Simulation summary

* sapphire (Al2O3), C–Zr complex (C_O–Zr_Al), charge -1, atom: Zr with 1 C at 1.96 Å and 5 O at 2.00 to 2.23 Å, part of the defect: PBEsol ΔSCF on r2SCAN geometries (remark: such values missed their lab check, which had only other elements) Zr 3d core-level shift with respect to Zr_Al in the +1 charge state -3.12 eV
* bcc Mo Σ13 (431)[-111] symmetric tilt grain boundary containing Sc, one solute atom per 1.01 nm²: DFT (PBEsol) (remark: only its sign in r2SCAN was checked against measurements) Rice-Wang strengthening energy per solute atom (positive = strengthening, negative = embrittling), solute in its most stable site on either fracture surface -0.63 eV
* (001) face of bare monoclinic WO3, ordered monolayer of the phosphonic acid C6H2F5O3P (R-PO(OH)2 → RPO3H* + H*, R = pentafluorophenyl, H* on a surface anion), 1.84 molecules per nm², 1 per cell: optB88-vdW on rev-vdW-DF2 geometries (remark: not checked against measurements; protons moved, so the layer isn't quite the equation's product) grafting energy per molecule from the vapour onto the ungrafted surface (favourable when negative) -2.42 eV
* Ti–O bond cleavage in Ti(OH)2F-OTi(OH)3 (a cluster model of TiO2) by H3PO4 in aqueous solution, 3 further explicit waters, etchant at 1 mol/L, a path on which the metal first binds the new group: PBE0-D3(BJ)/SMD//B3LYP-D4 (remark: this method missed its lab check; includes the metal's uptake of water; the metal may hold too few waters; forms with a further bridge, which can be much lower, were left out) ΔG of the reactant complex vs. separated reactants (25 °C) -21.8 kJ mol⁻¹, ΔG_TS1 relative to the sum of the isolated reactants (Ti–O bond making, T = 25 °C) 1.0 kJ mol⁻¹, relative free energy ΔG of IM1 at 25 °C (bond still intact, new ligand other than water at the metal centre, separated reactants taken as zero) -38.3 kJ mol⁻¹, Gibbs energy ΔG at 25 °C of transition state 2 (2 hydrogen transfers) referenced to infinitely separated reactants -4.4 kJ mol⁻¹, ΔG of the second intermediate vs. separated reactants (bond intact, new ligand other than H2O on the metal, 25 °C) -26.6 kJ mol⁻¹, ΔG_PC relative to isolated reactants (T = 25 °C) -3.9 kJ mol⁻¹
* amorphous InGaZnO4 generated with a cooling rate of 3 K/ps, O atom (bonded to 1 In, 1 Ga and 1 Zn; to 1 In, 1 Ga and 2 Zn without the defect; 1.95 Å from the defect) at interstitial H (charge +1; as a hydroxyl; nearest metals Ga at 2.4 Å, Zn at 2.5 Å, In at 2.9 Å, Zn at 3.0 Å and Ga at 3.3 Å): HSE06 on r2SCAN geometries (remark: such values missed their lab check; a learned potential made the glass; the sign means little, as η is near 1) ¹⁷O NMR quadrupolar coupling parameter C_Q 2.94 MHz
* Si–O bond cleavage in Si(OH)2F-OSiH3 (a cluster model of SiO2) by HF in aqueous solution, 6 further explicit waters, etchant at 1 mol/L, associative path: LC-ωPBE-D3(BJ)/SMD//B3LYP-D4 (remark: this method missed its lab check) ΔG‡ at 25 °C (maximum rise in G from the reactants or any prior minimum) 42.4 kJ mol⁻¹, log10(k_Eyring/s⁻¹) per bond at 25 °C with 1 mol/L etchant 5.4
* GaN(0001) partially Cl-terminated, 3 Cl to every 4 top-layer Ga, one impact of a neutral 5 eV H atom, incident along the normal, aimed at a point 0.1 Å from the highest Ga atom, on a line that passes 1.78 Å from Cl 1.8 Å above the top and 1.85 Å from Cl 1.8 Å above the top, slab at 0 K, depths below the host's highest atom, negative above it: r2SCAN molecular dynamics (remark: one trajectory, not a mean) distance between the projectile and the closest atom at time 0.3 fs 2.96 Å, distance between the projectile and the closest atom at time 2.3 fs 2.48 Å, distance between the projectile and the closest atom at time 4.4 fs 2.10 Å, distance between the projectile and the closest atom at time 6.5 fs 1.85 Å, distance between the projectile and the closest atom at time 8.7 fs 1.65 Å, distance between the projectile and the closest atom at time 11.4 fs 1.05 Å
* 4H-SiC in P63mc, Al on C's site, 4H polytype, hexagonal (h) C site, charge +3, 2 unpaired electrons, Al relaxed off the site, like an interstitial beside a vacancy, no free-carrier scattering, 1e20 defects/cm³, averaged over directions: HSE06 (partly with r2SCAN force constants) + T-matrix and Boltzmann transport (remark: the same calculation in r2SCAN missed its lab check on dopants that give free carriers; the defect's scattering is probably a little low; leaves out scattering by the defect's spin or reorientation; from a small supercell, whose images affect the defect strongly) reduction in lattice thermal conductivity at 300 K 65 %, additional thermal resistivity at 300 K 3.9 m K/kW